| crystal | symmetry | case | method | remark | top optical phonon [cm⁻¹] |
|---|---|---|---|---|---|
| K2MgH3F | Immm | +2% biaxial strain in the (001) plane | r²SCAN+D3(BJ) | without LO-TO splitting | 1175 |